Computed values

- hexagonal B5Cu3Pt9 in P-62m, neutral vacant Cu site, 34-atom cell: r2SCAN meta-GGA average displacement of first-nearest-neighbor atoms away from the defect site -0.022 Å, largest atomic shift in the host crystal 0.070 Å
- trigonal C4Hf2Nb3Ti3 in P3m1, neutral vacant Hf site (next to 6 Hf, 3 Nb and 3 Ti), 48-atom cell, from the pure elements: MS1 (remark: doubtful: it includes the strain energy of another functional's geometry) defect formation energy 2.55 eV
- ordered In0.25Ga0.75Se, Al-for-Ga substitution (site 3 of 3) in a sheet, 1 in 12: vdW-DF3-opt2 (remark: doubtful: it includes the strain energy of another functional's geometry) substitution energy E_sub -0.46 eV
- (11-20) hexagonal LaSi3Ta surface in P63/mmc, 6.2 Å film: DFT (PBEsol) electronic DOS in a window of about ±0.2 eV centered on the Fermi energy 0.640 states/eV per atom